Relaxed structures from a DFT study of Al on Se's site in free-standing monolayer InSe

They can include metastable forms and reference structures, such as a clean host or a free molecule. Learned potentials proposed many of the starting structures, and made any amorphous part.

A slab (AlIn72Se71, charge -1), relaxed in r2SCAN+rVV10:
144
Lattice="24.0428 0 0 -12.0214 20.8217 0 0 0 21" pbc="T T F"
Se 12.019 9.252 7.741
Se 3.978 2.312 7.844
Se 8.007 2.308 7.777
Se 12.018 2.305 7.759
Se 16.03 2.308 7.777
Se 20.062 2.313 7.847
Se -1.991 5.756 7.847
Se 1.988 5.758 7.844
Se 5.993 5.773 7.8
Se 10.011 5.78 7.752
Se 14.026 5.781 7.753
Se 18.045 5.772 7.799
Se -4.004 9.249 7.778
Se -0.002 9.217 7.843
Se 3.999 9.25 7.778
Se 8.009 9.249 7.751
Se 16.029 9.249 7.752
Se -6.008 12.725 7.758
Se -2.004 12.715 7.783
Se 1.998 12.715 7.782
Se 6.002 12.725 7.758
Se 10.016 12.726 7.753
Se 14.021 12.726 7.752
Se -8.016 16.198 7.777
Se -4.014 16.198 7.782
Se -0.003 16.192 7.78
Se 4.009 16.198 7.782
Se 8.01 16.198 7.776
Se 12.018 16.211 7.798
Se -10.032 19.686 7.843
Se -6.042 19.68 7.842
Se -2.013 19.664 7.783
Se 2.008 19.664 7.782
Se 6.038 19.681 7.843
Se 10.028 19.686 7.844
Se -0.003 2.311 8.193
In 10.015 3.467 9.032
In 14.022 3.467 9.032
In 8.008 6.936 9.036
In 12.018 6.938 9.02
In 16.03 6.936 9.037
In 6.007 10.409 9.032
In 10.015 10.409 9.019
In 14.022 10.409 9.019
In 18.031 10.409 9.031
In -4.01 13.879 9.048
In 4.004 13.879 9.048
In 8.01 13.88 9.031
In 12.019 13.885 9.036
In 16.027 13.879 9.031
In -0.003 20.82 9.049
In 3.969 0.02 9.142
In 8.009 0.005 9.072
In 16.028 0.005 9.072
In 20.069 0.019 9.143
In 5.997 3.451 9.074
In 18.04 3.45 9.074
In -3.989 6.936 9.073
In -0.001 6.896 9.143
In 3.984 6.937 9.074
In -2.011 10.402 9.072
In 2.006 10.403 9.073
In -0.003 13.877 9.055
In -6.021 17.348 9.072
In 2.002 17.35 9.055
In 6.016 17.348 9.072
In -10.011 17.368 9.072
In -2.008 17.35 9.055
In 10.004 17.367 9.073
In 2.096 3.523 9.324
In 21.944 3.521 9.33
In 12.019 20.709 9.321
In 10.036 3.471 11.814
In 14 3.471 11.814
In 8.023 6.945 11.819
In 12.018 6.943 11.804
In 16.015 6.945 11.819
In 6.021 10.425 11.814
In 10.019 10.406 11.804
In 14.018 10.407 11.804
In 18.016 10.426 11.814
In -4.01 13.879 11.834
In -0.003 13.881 11.839
In 4.004 13.879 11.834
In 8.003 13.859 11.814
In 12.019 13.868 11.819
In 16.034 13.859 11.814
In -2.005 17.348 11.839
In 1.998 17.348 11.839
In -0.003 20.819 11.835
In 3.985 0.011 11.938
In 8.024 0.005 11.856
In 16.012 0.004 11.856
In 20.053 0.01 11.938
In 6.068 3.463 11.856
In 17.967 3.463 11.856
In -0.001 6.916 11.939
In -4.036 6.992 11.855
In 4.029 6.992 11.856
In -2.019 10.416 11.856
In 2.013 10.417 11.857
In -9.986 17.301 11.854
In -6.013 17.335 11.856
In 6.007 17.335 11.855
In 9.979 17.3 11.855
In 2.139 3.548 12.146
In 12.019 20.656 12.143
In 21.896 3.549 12.153
Al -0.003 2.309 12.855
Se 8.084 2.315 13.131
Se 12.018 2.312 13.105
Se 15.951 2.314 13.132
Se 6.037 5.798 13.108
Se 10.028 5.787 13.09
Se 14.009 5.787 13.089
Se 18.001 5.798 13.109
Se -4.05 9.312 13.131
Se -0.003 9.291 13.13
Se 4.044 9.313 13.131
Se 8.023 9.261 13.09
Se 12.019 9.252 13.083
Se 16.014 9.261 13.089
Se -6.014 12.722 13.105
Se -2.008 12.738 13.119
Se 2.001 12.739 13.119
Se 6.008 12.722 13.105
Se 10.013 12.709 13.088
Se 14.024 12.709 13.089
Se -7.984 16.128 13.13
Se 7.977 16.127 13.131
Se -3.997 16.184 13.118
Se -0.003 16.192 13.115
Se 3.99 16.184 13.118
Se 12.018 16.161 13.108
Se -5.98 19.643 13.129
Se 5.974 19.643 13.128
Se -1.992 19.655 13.119
Se 1.986 19.655 13.119
Se 4.201 2.294 13.257
Se 19.833 2.293 13.259
Se -2.089 5.963 13.258
Se 2.084 5.96 13.259
Se -9.907 19.502 13.256
Se 9.901 19.501 13.257

A slab (AlIn72Se71, charge -1), relaxed in r2SCAN+rVV10:
144
Lattice="24.0428 0 0 -12.0214 20.8217 0 0 0 21" pbc="T T F"
Se 4.161 2.267 7.478
Se -9.901 19.554 7.478
Se 8.099 2.309 7.688
Se 6.008 5.794 7.724
Se 10.047 5.785 7.737
Se 1.962 5.874 7.686
Se 4.004 9.281 7.747
Se 8.018 9.26 7.729
Se 6.003 12.729 7.748
Se 10.015 12.718 7.729
Se 14.039 12.698 7.737
Se -7.968 16.124 7.688
Se -3.966 16.154 7.741
Se 7.99 16.184 7.747
Se 12.011 16.192 7.724
Se -5.948 19.628 7.689
Se -1.948 19.65 7.741
Se 9.919 19.655 7.685
Se 12.091 2.311 7.776
Se 14.072 5.779 7.815
Se 12.039 9.244 7.755
Se 16.056 9.216 7.815
Se -5.974 12.665 7.777
Se -1.989 12.676 7.813
Se 1.998 12.712 7.788
Se 0.025 16.18 7.783
Se 4.015 16.205 7.788
Se 2.053 19.677 7.813
Se 0.163 2.22 7.852
Se 16.132 2.329 7.904
Se 18.092 5.749 7.947
Se -3.969 9.157 7.904
Se -0.015 9.192 7.896
Se 6.057 19.709 7.895
Se 20.235 2.382 8.13
Se -1.963 5.577 8.13
In 3.998 0.005 8.835
In 6.031 3.424 8.918
In 2.273 3.503 8.904
In -9.968 17.357 8.918
In 12.128 20.573 8.901
In 8.046 -0.001 8.971
In 10.056 3.467 9.01
In 3.976 6.939 8.989
In 8.018 6.936 8.99
In 12.034 6.936 9.04
In 6.013 10.412 9.016
In 10.021 10.409 9.009
In 14.035 10.402 9.04
In -7.993 13.849 9.01
In 4.009 13.88 9.044
In 8.014 13.878 9.016
In 12.027 13.88 8.991
In -5.994 17.324 8.971
In -1.99 17.344 9.029
In 10.003 17.379 8.99
In 12.046 -0.002 9.054
In 16.053 0.002 9.148
In 14.069 3.468 9.093
In 16.056 6.925 9.134
In -5.987 10.374 9.093
In -1.993 10.389 9.147
In 2.013 10.398 9.073
In -3.993 13.861 9.054
In 0.005 13.87 9.069
In 6.027 17.35 9.074
In 2.016 17.353 9.069
In 20.114 0.001 9.202
In 0.038 6.872 9.203
In 18.125 3.452 9.252
In -3.945 6.869 9.252
In -1.654 3.268 9.552
In 3.92 0.05 11.64
In 5.964 3.448 11.706
In 2.059 3.62 11.681
In -10.022 17.404 11.707
In 11.919 20.697 11.678
In 7.991 0.016 11.753
In 11.996 0.001 11.84
Al -0.275 2.471 11.832
In 9.984 3.472 11.792
In 8.005 6.941 11.771
In 11.999 6.948 11.824
In 3.995 6.981 11.777
In 6.013 10.422 11.799
In 10.01 10.415 11.794
In 14.007 10.427 11.824
In -4.021 13.902 11.84
In 4.002 13.884 11.83
In 8.006 13.874 11.799
In 12.016 13.889 11.772
In 16.01 13.909 11.793
In 9.977 17.341 11.778
In -6.037 17.364 11.753
In -2.021 17.362 11.813
In 16.006 0.001 11.928
In 13.963 3.475 11.873
In 15.994 6.961 11.917
In -2.016 10.43 11.928
In 2.01 10.423 11.857
In 17.997 10.462 11.873
In -0.009 13.89 11.853
In 6.003 17.34 11.858
In 1.991 17.355 11.853
In 20.059 0.022 12.005
In 17.937 3.498 12.027
In -0.007 6.909 12.006
In 19.963 7.009 12.027
Se -6.087 19.709 12.949
Se 3.977 2.315 12.988
Se 7.973 2.321 13.033
Se 6 5.761 12.999
Se -8.041 16.227 13.033
Se 12.036 16.215 12.999
Se -10.035 19.691 12.988
Se 11.951 2.313 13.116
Se 9.99 5.785 13.075
Se 13.968 5.795 13.148
Se 8.013 9.248 13.064
Se 4.037 9.279 13.101
Se 12.001 9.266 13.09
Se 15.991 9.297 13.148
Se 2.003 12.745 13.123
Se 6.013 12.723 13.09
Se 10.022 12.728 13.065
Se 14.01 12.748 13.075
Se -6.046 12.786 13.116
Se -2.02 12.774 13.15
Se -4.042 16.233 13.078
Se -0.027 16.21 13.113
Se 3.989 16.185 13.123
Se 8.008 16.156 13.101
Se -2.054 19.676 13.078
Se 1.952 19.654 13.15
Se 15.897 2.31 13.215
In 21.926 3.536 13.206
Se 2.095 5.829 13.168
Se 0.02 9.305 13.176
Se -4.07 9.37 13.215
Se 5.977 19.623 13.176
Se 10.024 19.564 13.167
Se 17.953 5.829 13.283
Se 19.672 2.205 13.521
Se -2.092 6.153 13.522

A slab (AlIn72Se71, charge -1, net moment 2 μB), relaxed in r2SCAN+rVV10:
144
Lattice="24.0428 0 0 -12.0214 20.8217 0 0 0 21" pbc="T T F"
Se 8.02 2.313 7.597
Se 12.026 2.309 7.581
Se 16.033 2.306 7.595
Se 20.05 2.295 7.626
Se 6.02 5.789 7.597
Se 10.031 5.789 7.582
Se 14.042 5.786 7.589
Se 18.054 5.777 7.615
Se -4 9.234 7.626
Se 0.001 9.224 7.639
Se 4.009 9.258 7.597
Se 8.026 9.262 7.582
Se 12.037 9.262 7.585
Se 16.041 9.253 7.605
Se -6.014 12.722 7.617
Se -2.011 12.71 7.613
Se 1.993 12.709 7.607
Se 6.009 12.73 7.581
Se 10.028 12.737 7.588
Se 14.031 12.735 7.604
Se -8.028 16.21 7.626
Se -4.023 16.195 7.613
Se -0.015 16.185 7.603
Se 3.994 16.186 7.596
Se 8.01 16.201 7.595
Se 12.026 16.217 7.615
Se -6.037 19.68 7.638
Se -2.022 19.663 7.607
Se 1.99 19.657 7.596
Se 6.003 19.66 7.614
Se 10.007 19.685 7.623
Se 3.985 2.338 7.67
Se -1.982 5.751 7.67
Se 2.013 5.752 7.67
Se -10.035 19.699 7.669
Se 0.061 2.347 7.775
In 3.991 0.035 8.944
In 8 0.01 8.892
In 12.01 0 8.868
In 6.014 3.475 8.884
In 10.025 3.473 8.857
In 14.03 3.467 8.858
In 18.048 3.453 8.879
In -3.982 6.917 8.916
In 0.022 6.909 8.945
In 4.013 6.941 8.884
In 8.023 6.945 8.859
In 12.035 6.945 8.856
In 16.048 6.934 8.875
In -5.998 10.404 8.89
In -1.998 10.395 8.899
In 2.005 10.393 8.892
In 6.016 10.415 8.857
In 10.028 10.42 8.856
In 14.036 10.417 8.87
In -8.014 13.895 8.89
In -4.009 13.88 8.886
In -0.007 13.871 8.88
In 4.002 13.871 8.868
In 8.014 13.885 8.858
In 12.025 13.9 8.874
In -2.016 17.35 8.88
In 1.992 17.344 8.871
In 6.001 17.344 8.875
In -10.025 17.385 8.915
In -6.022 17.364 8.898
In 10.01 17.373 8.878
In 3.996 20.817 8.875
In 8.006 20.816 8.917
In 24.015 0.005 9.002
In 22.033 3.442 9.003
In 2.06 3.503 9.148
In 10.043 3.476 11.64
In 14.019 3.468 11.641
In 12.04 6.949 11.64
In 8.038 6.954 11.643
In 6.028 10.43 11.639
In 10.034 10.422 11.639
In 8.01 13.876 11.64
In 3.979 0.047 11.731
In 7.998 0.013 11.678
In 12.002 -0.001 11.653
In 6.066 3.489 11.663
In 18.008 3.451 11.661
In -3.964 6.89 11.7
In 0.026 6.894 11.732
In 16.048 6.935 11.659
In 4.051 6.979 11.663
In -5.995 10.399 11.674
In -2 10.394 11.683
In 2.007 10.391 11.678
In 14.038 10.418 11.654
In -8.016 13.9 11.674
In -4.01 13.88 11.67
In -0.01 13.87 11.665
In 3.997 13.865 11.653
In 12.027 13.9 11.658
In -2.018 17.349 11.665
In 1.985 17.34 11.656
In 5.987 17.326 11.659
In 9.989 17.339 11.661
In -10.04 17.414 11.7
In -6.023 17.362 11.682
In 3.973 20.813 11.659
In 7.959 20.789 11.709
In 23.86 0.156 11.802
In 22.086 3.236 11.803
In 1.978 3.456 11.992
Se 8.077 2.326 12.943
Se 12.03 2.312 12.927
Se 15.988 2.303 12.933
Se 6.058 5.811 12.935
Se 10.043 5.793 12.914
Se 14.031 5.783 12.919
Se 18.029 5.766 12.944
Se 4.05 9.302 12.943
Se 8.035 9.272 12.914
Se 12.032 9.26 12.92
Se 16.03 9.251 12.936
Se -6.014 12.722 12.942
Se -2.011 12.72 12.946
Se 1.996 12.719 12.936
Se 6.014 12.731 12.927
Se 10.02 12.73 12.919
Se 14.023 12.727 12.936
Se -4.014 16.191 12.946
Se -0.015 16.186 12.935
Se 3.979 16.173 12.931
Se 7.984 16.163 12.933
Se 12.005 16.2 12.943
Se 5.937 19.622 12.949
Se -2.012 19.661 12.936
Se 1.971 19.651 12.931
Se 4.181 2.325 13.027
Se 19.908 2.26 13.003
Se -1.986 5.71 12.966
Se 2.1 5.929 13.028
Se -4.003 9.235 12.955
Se -0.001 9.254 12.959
Se -8.029 16.207 12.954
Se 9.907 19.578 13.004
Se -10.074 19.718 12.965
Se -6.012 19.664 12.958
Al 0.061 2.345 13.419

A slab (AlIn72Se71, charge -1), relaxed in HSE06:
144
Lattice="24.2335 0 0 -12.1167 20.9868 0 0 0 21" pbc="T T F"
Se 4.062 2.304 7.73
Se 8.098 2.322 7.748
Se 12.117 2.323 7.745
Se 16.135 2.322 7.748
Se 20.17 2.305 7.729
Se 10.095 5.828 7.736
Se 14.138 5.828 7.736
Se -2.007 5.864 7.729
Se 2.007 5.864 7.73
Se 8.075 9.327 7.736
Se 12.117 9.328 7.731
Se 16.159 9.327 7.736
Se -4.04 9.35 7.748
Se 4.04 9.35 7.748
Se -6.05 12.829 7.745
Se 6.051 12.83 7.744
Se 10.097 12.828 7.736
Se 14.137 12.828 7.736
Se -8.058 16.31 7.748
Se 8.058 16.31 7.747
Se -10.061 19.814 7.729
Se 10.06 19.814 7.728
Se 6.037 5.818 7.797
Se 18.196 5.818 7.798
Se 0 9.292 7.841
Se -2.014 12.825 7.764
Se 2.015 12.825 7.763
Se -4.036 16.327 7.764
Se 0 16.323 7.766
Se 4.036 16.327 7.763
Se 12.117 16.347 7.797
Se -6.088 19.838 7.841
Se -2.022 19.817 7.764
Se 2.022 19.817 7.763
Se 6.088 19.838 7.841
In 8.083 0.004 9.032
In 16.15 0.005 9.032
In 6.062 3.451 9.011
In 10.104 3.498 8.999
In 14.129 3.498 8.999
In 18.171 3.451 9.012
In -4 7.022 9.012
In 4 7.023 9.011
In 8.075 6.994 8.997
In 12.117 6.994 8.985
In 16.158 6.994 8.997
In -6.061 10.499 8.999
In -2.026 10.495 9.032
In 2.026 10.496 9.032
In 6.061 10.499 8.998
In 10.096 10.494 8.985
In 14.138 10.494 8.985
In -8.074 13.986 8.999
In -4.036 13.992 9.012
In 0 13.991 9.02
In 4.036 13.993 9.012
In 8.074 13.986 8.998
In 12.117 13.993 8.997
In -10.054 17.508 9.011
In -6.059 17.482 9.031
In -2.019 17.489 9.02
In 2.019 17.489 9.02
In 6.059 17.483 9.031
In 10.055 17.509 9.011
In 0 20.984 9.012
In 3.978 0.036 9.081
In 20.255 0.036 9.08
In 0 6.924 9.081
Se -0.001 2.33 9.211
In 2.446 3.744 9.332
In 21.787 3.744 9.332
In 12.116 20.492 9.33
Al -0.001 2.329 11.715
In 8.094 0.01 11.828
In 12.117 -0.002 11.813
In 16.14 0.01 11.827
In 6.089 3.473 11.817
In 10.114 3.5 11.795
In 14.12 3.5 11.795
In 18.144 3.473 11.818
In -4.032 7.033 11.818
In 4.032 7.033 11.817
In 8.088 7.002 11.791
In 12.117 6.998 11.784
In 16.145 7.002 11.792
In -2.035 10.501 11.828
In 2.036 10.501 11.828
In 6.068 10.506 11.795
In 10.099 10.493 11.784
In 14.134 10.493 11.784
In 18.165 10.506 11.795
In -8.071 13.976 11.795
In -4.037 13.992 11.813
In 0 13.992 11.819
In 4.037 13.992 11.813
In 8.072 13.976 11.795
In 12.117 13.979 11.791
In -10.06 17.475 11.817
In -6.058 17.471 11.827
In -2.018 17.488 11.819
In 2.018 17.488 11.819
In 6.059 17.471 11.827
In 10.061 17.476 11.817
In 3.988 0.03 11.908
In 20.246 0.031 11.908
In 0 6.935 11.909
In 2.216 3.61 12.178
In 22.017 3.611 12.178
In 12.118 20.756 12.175
Se 6.071 5.837 13.028
Se 10.107 5.836 13.047
Se 14.126 5.836 13.047
Se 18.162 5.837 13.029
Se 8.088 9.333 13.047
Se 12.117 9.328 13.038
Se 16.145 9.333 13.047
Se 10.098 12.814 13.046
Se 14.136 12.814 13.047
Se 12.117 16.309 13.028
Se 8.138 2.338 13.08
Se 12.117 2.333 13.06
Se 16.095 2.338 13.08
Se 0 9.348 13.054
Se -4.074 9.376 13.08
Se 4.074 9.376 13.08
Se -6.059 12.824 13.06
Se -2.019 12.838 13.076
Se 2.02 12.838 13.076
Se 6.06 12.825 13.059
Se -8.052 16.268 13.08
Se -4.027 16.316 13.076
Se 0 16.323 13.072
Se 4.028 16.316 13.076
Se 8.053 16.269 13.079
Se -6.04 19.81 13.054
Se -2.008 19.815 13.076
Se 2.008 19.815 13.076
Se 6.041 19.811 13.053
Se 4.242 2.299 13.271
Se 19.991 2.299 13.271
Se -2.092 6.021 13.272
Se 2.091 6.02 13.27
Se -9.966 19.662 13.27
Se 9.968 19.663 13.269

A slab (AlIn72Se71, charge -2, net moment 1 μB), relaxed in r2SCAN+rVV10:
144
Lattice="24.0428 0 0 -12.0214 20.8217 0 0 0 21" pbc="T T F"
Se 10.011 5.782 7.549
Se 14.03 5.782 7.549
Se 8.009 9.249 7.55
Se 16.032 9.249 7.549
Se 12.021 9.254 7.537
Se 14.022 12.73 7.55
Se 8 2.311 7.578
Se 12.02 2.308 7.552
Se 16.041 2.311 7.577
Se 5.99 5.772 7.59
Se 18.052 5.771 7.589
Se -3.999 9.243 7.577
Se 0 9.217 7.631
Se 3.998 9.243 7.578
Se -6.008 12.727 7.552
Se -2.002 12.715 7.578
Se 2.001 12.715 7.578
Se 6.006 12.726 7.552
Se 10.019 12.73 7.55
Se -8.02 16.207 7.579
Se -4.015 16.201 7.578
Se -0.001 16.194 7.575
Se 4.013 16.2 7.578
Se 8.018 16.207 7.579
Se 12.021 16.217 7.591
Se -6.043 19.683 7.632
Se -2.013 19.667 7.578
Se 2.011 19.666 7.578
Se 6.041 19.682 7.631
Se 3.952 2.32 7.675
Se 20.089 2.319 7.673
Se -1.983 5.734 7.672
Se 1.982 5.733 7.675
Se -10.052 19.708 7.676
Se 10.051 19.708 7.676
Se 0 2.313 7.959
In 12.021 0.001 8.841
In 10.011 3.465 8.827
In 14.03 3.465 8.826
In 7.997 6.931 8.832
In 12.021 6.937 8.814
In 16.044 6.93 8.831
In -6.004 10.407 8.827
In 6.003 10.407 8.827
In 10.015 10.412 8.814
In 14.027 10.412 8.814
In -8.014 13.888 8.827
In -4.009 13.88 8.841
In -0.001 13.876 8.849
In 4.008 13.88 8.841
In 8.013 13.888 8.828
In 12.021 13.899 8.833
In -2.008 17.353 8.849
In 2.006 17.353 8.849
In 8.001 0.006 8.869
In 16.04 0.006 8.868
In 5.978 3.452 8.879
In 18.064 3.451 8.878
In -3.976 6.921 8.877
In 3.975 6.922 8.879
In -2.003 10.396 8.868
In 2.002 10.396 8.868
In -10.019 17.388 8.879
In -6.023 17.358 8.869
In 6.022 17.358 8.869
In 10.017 17.387 8.879
In 3.969 0.021 8.956
In 20.073 0.021 8.955
In -0.001 6.896 8.955
In 2.045 3.494 9.214
In 21.996 3.495 9.212
In 12.021 20.773 9.217
In 12.021 0.001 11.626
In 10.029 3.468 11.609
In 14.012 3.468 11.608
In 8.008 6.937 11.615
In 12.021 6.942 11.597
In 16.034 6.937 11.614
In -6.016 10.422 11.608
In 6.015 10.422 11.609
In 10.019 10.409 11.597
In 14.023 10.41 11.597
In -8.007 13.871 11.609
In -4.009 13.88 11.626
In -0.001 13.88 11.633
In 4.008 13.88 11.626
In 8.006 13.871 11.61
In 12.021 13.887 11.616
In -2.004 17.351 11.633
In 2.003 17.351 11.633
In 8.017 0.006 11.653
In 16.024 0.006 11.653
In 20.055 0.011 11.749
In 6.027 3.456 11.659
In 18.016 3.455 11.658
In -0.001 6.917 11.749
In -4.003 6.961 11.658
In 4.003 6.962 11.659
In -2.012 10.41 11.652
In 2.011 10.41 11.653
In -9.998 17.343 11.659
In -6.015 17.344 11.654
In 6.014 17.344 11.654
In 9.997 17.343 11.66
In 3.987 0.01 11.75
In -0.001 0.106 12.063
In -1.911 3.416 12.056
In 1.91 3.416 12.059
Se 8.077 2.319 12.92
Se 12.021 2.315 12.896
Se 15.965 2.319 12.919
Se 6.033 5.796 12.911
Se 10.028 5.789 12.878
Se 14.014 5.789 12.878
Se 18.009 5.796 12.91
Se -4.044 9.305 12.919
Se -0.001 9.307 12.936
Se 4.043 9.305 12.92
Se 8.024 9.26 12.879
Se 12.021 9.253 12.874
Se 16.018 9.26 12.878
Se -6.013 12.723 12.896
Se -2.007 12.741 12.909
Se 2.006 12.741 12.909
Se 6.012 12.722 12.897
Se 10.017 12.711 12.879
Se 14.025 12.712 12.879
Se -7.988 16.136 12.92
Se 7.987 16.136 12.921
Se -3.994 16.183 12.909
Se -0.001 16.194 12.906
Se 3.993 16.183 12.91
Se 12.021 16.168 12.912
Se -5.965 19.638 12.938
Se 5.964 19.638 12.937
Se -1.988 19.658 12.909
Se 1.987 19.658 12.909
Se 4.179 2.289 13.05
Se 19.863 2.289 13.049
Se -2.07 5.945 13.049
Se 2.068 5.945 13.049
Se -9.911 19.526 13.051
Se 9.909 19.526 13.05
Al -0.001 2.315 13.463

A slab (AlIn72Se71, charge +2, net moment 1 μB), relaxed in HSE06:
144
Lattice="24.2335 0 0 -12.1167 20.9868 0 0 0 21" pbc="T T F"
Se -2.049 5.958 7.75
Se 2.051 5.962 7.741
Se 4.166 2.285 7.771
Se 20.073 2.284 7.783
Se 8.135 2.316 7.866
Se 12.119 2.323 7.885
Se 16.104 2.316 7.87
Se 6.078 5.84 7.883
Se 10.109 5.833 7.883
Se 14.128 5.833 7.885
Se 18.158 5.838 7.886
Se 8.089 9.344 7.889
Se 12.118 9.338 7.897
Se 16.147 9.342 7.891
Se -4.062 9.379 7.865
Se 0 9.351 7.882
Se 4.064 9.384 7.861
Se -6.065 12.843 7.903
Se -2.021 12.841 7.889
Se 2.021 12.841 7.889
Se 6.066 12.844 7.901
Se 10.1 12.835 7.912
Se 14.135 12.834 7.912
Se -8.073 16.32 7.914
Se -4.038 16.324 7.904
Se 0 16.322 7.9
Se 4.038 16.324 7.905
Se 8.072 16.321 7.915
Se 12.117 16.328 7.93
Se -10.035 19.793 7.915
Se -6.047 19.813 7.919
Se -2.011 19.809 7.896
Se 2.012 19.809 7.897
Se 6.048 19.813 7.922
Se 10.035 19.794 7.921
Se 0.005 2.448 8.554
In 2.454 3.76 9.042
In 21.797 3.75 9.044
In 12.119 20.798 9.032
In 6.158 3.501 9.111
In 10.128 3.509 9.146
In 14.108 3.509 9.148
In 18.078 3.502 9.117
In 0.003 7.018 9.088
In 8.109 7.016 9.139
In 12.118 7.007 9.15
In 16.127 7.015 9.142
In -4.081 7.074 9.11
In 4.083 7.077 9.104
In -2.031 10.518 9.136
In 2.033 10.518 9.135
In 4.103 0.027 9.17
In 8.113 -0.001 9.154
In 12.117 -0.002 9.155
In 20.13 0.023 9.178
In 6.083 10.518 9.153
In 10.105 10.496 9.161
In 14.13 10.495 9.162
In 18.152 10.516 9.155
In -4.037 13.993 9.161
In 0 13.995 9.155
In 4.037 13.992 9.161
In 8.078 13.979 9.174
In 12.117 13.969 9.177
In 16.156 13.979 9.174
In 10.078 17.419 9.192
In 14.156 17.421 9.192
In -6.042 17.472 9.173
In -2.013 17.482 9.162
In 2.012 17.482 9.163
In 6.041 17.471 9.175
In 4.004 20.985 9.157
Al 0.003 2.344 10.996
In 6.141 3.504 11.921
In 10.122 3.507 11.947
In 14.111 3.507 11.949
In 18.09 3.504 11.928
In 2.314 3.567 11.89
In 21.917 3.557 11.896
In 0.001 6.954 11.893
In 4.06 7.015 11.914
In 8.104 7.011 11.939
In 16.13 7.01 11.942
In 20.175 7.012 11.92
In -2.026 10.488 11.935
In 2.026 10.487 11.934
In 4.078 0.009 11.969
In 8.106 -0.001 11.955
In 20.148 0.004 11.976
In 12.117 7.003 11.952
In 6.069 10.492 11.954
In 10.101 10.488 11.963
In 14.133 10.488 11.964
In 18.166 10.491 11.956
In -4.032 13.979 11.963
In -0.001 13.98 11.956
In 4.031 13.977 11.963
In 8.072 13.967 11.976
In 12.117 13.96 11.981
In 16.161 13.969 11.977
In 10.075 17.412 11.996
In 14.155 17.418 11.996
In -6.039 17.467 11.971
In -2.013 17.477 11.963
In 2.01 17.476 11.964
In 6.036 17.464 11.973
In 12.106 20.681 11.977
In -0.002 20.983 11.957
In 4.006 20.984 11.958
Se 0 9.271 13.148
Se 4.124 2.329 13.248
Se 8.107 2.33 13.21
Se 12.116 2.328 13.214
Se 16.124 2.329 13.214
Se -2.019 5.799 13.181
Se 2.025 5.807 13.18
Se 6.06 5.828 13.162
Se 10.1 5.832 13.207
Se 14.134 5.831 13.208
Se 18.173 5.827 13.169
Se -4.036 9.313 13.199
Se 4.038 9.315 13.196
Se 8.078 9.324 13.214
Se 12.117 9.326 13.219
Se 16.156 9.324 13.216
Se -6.05 12.814 13.223
Se -2.014 12.801 13.21
Se 2.013 12.8 13.209
Se 6.05 12.813 13.223
Se 10.094 12.817 13.233
Se 14.14 12.818 13.233
Se -8.06 16.31 13.246
Se -4.03 16.31 13.225
Se -0.002 16.306 13.219
Se 4.027 16.308 13.226
Se 8.057 16.307 13.248
Se 12.117 16.311 13.248
Se -6.049 19.817 13.207
Se -2.016 19.812 13.217
Se 2.011 19.811 13.219
Se 6.041 19.813 13.213
Se 20.107 2.325 13.254
Se -10.069 19.816 13.252
Se 10.059 19.807 13.259
